Calculated properties

Task: estimate the RPBE ΔSCF on r2SCAN+rVV10 geometries result for an N atom (in C9H24HfN3; bonded to 2 C and Hf, and to Ti of the surface; one of 2 alike) of the adsorbed product of the step Hf(NEtMe)4 → Hf(NEtMe)3* + NEtMe* on bare TiN(100) (coverage 0.86 per nm²) (remark: its lab check passed, but had no case like this; the product may have lower forms; the hole is probably overscreened in this small cell).
Answer: N 1s BE (vs. EF, one-point calibration to experiment) 399.30 eV and EB(N 1s) − EB(substrate N 1s) 2.09 eV

Task: estimate the r2SCAN ΔSCF on r2SCAN+rVV10 geometries result for an N atom (in C2H6NSn; bonded to 2 C and Sn) of the adsorbed product of the step O-H* + (O)2Sn(NMe2)2* → (O)3Sn(NMe2)* + HNMe2 (earlier: Sn(NMe2)4 binds at O-H and loses NMe2 as HNMe2, then the grafted group loses NMe2 as HNMe2 to another O-H) on non-crystalline SiO2 carrying 4.1 OH per nm² of surface (coverage 0.69 per nm²) (remark: its lab check passed, but had no case like this; one small patch, and a learned potential made the glass; the surface is metastable, as it has a lower form; the product may have lower forms).
Answer: binding energy Eb of the nitrogen 1s level with respect to the vacuum level of the surface without adsorbates (calibrated to one measured line) 404.35 eV

Task: estimate the RPBE ΔSCF on r2SCAN+rVV10 geometries result for an N atom (bonded to 3 Ir of the surface) of adsorbed atomic N on Ir(111) (clean surface) (coverage 0.98 per nm²).
Answer: N 1s BE (vs. EF, one-point calibration to experiment) 397.56 eV

Task: estimate the PBEsol ΔSCF on r2SCAN+rVV10 geometries result for an N atom (in C6H19AlN3; bonded to H, 2 C and Al; donating an H bond to O) of reacted Al(NMe2)3 (turned into C6H19AlN3 (with H from the slab, on Al and O)) on non-crystalline Al2O3 carrying 7.2 OH per nm² of surface (coverage 0.90 per nm²) (remark: its lab check passed, but had no case like this; one small patch, and a learned potential made the glass; the surface is metastable, as it has a lower form; other products may be lower).
Answer: binding energy Eb of the nitrogen 1s level with respect to the vacuum level of the surface without adsorbates (calibrated to one measured line) 405.95 eV

Q: What does HSE06 ΔSCF on r2SCAN+rVV10 geometries give for an N atom (in C9H24HfN3; bonded to 2 C and Hf) of the adsorbed product of the step Hf(NEtMe)4 → Hf(NEtMe)3* + NEtMe* on bare β-Si3N4(0001) (coverage 0.67 per nm²) (remark: its lab check passed, but had no case like this; the surface is metastable, as it has a lower form; the product may have lower forms)?
A: The binding energy Eb of the nitrogen 1s level with respect to the vacuum level of the surface without adsorbates (calibrated to one measured line) is 404.58 eV and the EB(N 1s) − EB(substrate N 1s) is 1.92 eV.

Q: What does r2SCAN ΔSCF on r2SCAN+rVV10 geometries give for an N atom (in C2H6N; bonded to 2 C, and to Hf of the surface) of the adsorbed product of the step Hf(NMe2)4 → Hf(NMe2)3* + NMe2* on clean (-111)-oriented monoclinic HfO2 surface (coverage 0.76 per nm²) (remark: its lab check passed, but had no case like this; the product may have lower forms)?
A: The binding energy Eb of the nitrogen 1s level with respect to the vacuum level of the surface without adsorbates (calibrated to one measured line) is 402.07 eV.

Q: What does r2SCAN ΔSCF on r2SCAN+rVV10 geometries give for an N atom (in C5H15N2Si; bonded to 2 C and Si) of reacted SiMe2(NMe2)2 (split into C5H15N2Si (on Mo) and CH3 (on Mo)) on Mo(110) (clean surface) (coverage 0.89 per nm²) (remark: its lab check passed, but had no case like this; other products may be lower; the hole is probably overscreened in this small cell)?
A: The N 1s BE (vs. EF, one-point calibration to experiment) is 398.50 eV.

Q: What does PBEsol ΔSCF on r2SCAN+rVV10 geometries give for an N atom (in N2; bonded to N, and to Ni of the surface) of reacted N2O (split into N2 (on Ni) and O (on Al and Ni)) on bare NiAl(110) (coverage 1.08 per nm²) (remark: its lab check passed, but had no case like this; other products may be lower)?
A: The N 1s BE (vs. EF, one-point calibration to experiment) is 400.64 eV.

Task: estimate the RPBE ΔSCF on r2SCAN+rVV10 geometries result for an N atom (in C4H12N2Si; bonded to 2 C and Si, and to Ru of the surface) of reacted SiH2(NMe2)2 (split into C4H13N2Si (on Ru) and H (on Ru)) on Ru(0001) (clean surface) (coverage 0.99 per nm²) (remark: its lab check passed, but had no case like this; other products may be lower).
Answer: N 1s BE (vs. EF, one-point calibration to experiment) 398.91 eV

Task: estimate the PBEsol ΔSCF on r2SCAN+rVV10 geometries result for the clean GaN(10-10) surface (remark: its lab check passed, but had no case like this).
Answer: interior N 1s BE (depth ≈ 5 Å, vs. E_vac, one-point calibration to experiment) 402.08 eV

Q: What does r2SCAN ΔSCF give for an N atom (bonded to 6 Ti at 2.11 to 2.14 Å; 3.5 Å from the defect's centre; 4.3 Å into the electrode from the electrode's outer plane) at interstitial H (3.2 Å into the electrode from the electrode's outer plane) in a stack of a-HfO2 between two TiN(001) contacts (5.2 extra O/nm²) (remark: atoms' shifts narrowly missed their lab check; one small model of the interface; the stack has a lower, rebuilt form)?
A: The N 1s BE (vs. EF, calibrated to one measured line) is 397.20 eV and the N 1s XPS chemical shift from the mean line of the electrode interior in the defect-free stack is -0.09 eV.

Task: estimate the r2SCAN ΔSCF on r2SCAN+rVV10 geometries result for an N atom (in C4H13N2Si; bonded to 2 C and Si) of reacted SiH(NMe2)3 (split into C4H13N2Si (on Al and N) and C2H6N (on Al)) on clean AlN(10-10) surface (coverage 1.08 per nm²) (remark: its lab check passed, but had no case like this; other products may be lower).
Answer: binding energy Eb of the nitrogen 1s level with respect to the vacuum level of the surface without adsorbates (calibrated to one measured line) 403.52 eV, EB(N 1s) − EB(substrate N 1s) 2.41 eV, initial-state contribution to the N 1s core-level shift relative to the substrate peak 1.52 eV and ΔBE_final(N 1s) vs. substrate peak 0.89 eV

Task: estimate the RPBE ΔSCF on r2SCAN+rVV10 geometries result for an N atom (bonded to 2 C and Hf, and to Rh of the surface; one of 3 alike) of intact adsorbed Hf(NMe2)4 on Rh(111) (clean surface) (coverage 1.01 per nm²) (remark: its lab check passed, but had no case like this).
Answer: N 1s BE (vs. EF, one-point calibration to experiment) 398.56 eV

Task: estimate the RPBE ΔSCF on r2SCAN+rVV10 geometries result for an N atom (bonded to 2 C and Zr, and to Si of the surface; one of 3 alike) of intact adsorbed Zr(NMe2)4 on pristine CoSi2(111) terminated by a complete Si–Co–Si triple layer (coverage 0.91 per nm²) (remark: its lab check passed, but had no case like this).
Answer: N 1s BE (vs. EF, one-point calibration to experiment) 398.90 eV

Task: estimate the HSE06 ΔSCF on r2SCAN+rVV10 geometries result for an N atom (in C2H6N; bonded to 2 C, and to Si of the surface) of reacted Sn(NMe2)4 (split into C6H18N3Sn (on Ge) and C2H6N (on Si)) on H-terminated Si0.5Ge0.5(100)-(2×1) (one H per dimer atom) (coverage 0.82 per nm²) (remark: its lab check passed, but had no case like this; one random arrangement of the alloy; other products may be lower).
Answer: binding energy Eb of the nitrogen 1s level with respect to the vacuum level of the surface without adsorbates (calibrated to one measured line) 402.78 eV

Task: estimate the r2SCAN ΔSCF on r2SCAN+rVV10 geometries result for an N atom (in C3H8N; bonded to 2 C, and to Si of the surface) of the adsorbed product of the step Si-H* + Hf(NEtMe)4 → Si-NEtMe* + HfH(NEtMe)3 on dimerized Si(100) (2×1) with a monolayer of H, one on each dimer atom (coverage 0.85 per nm²) (remark: the product may have lower forms).
Answer: binding energy Eb of the nitrogen 1s level with respect to the vacuum level of the surface without adsorbates (calibrated to one measured line) 402.70 eV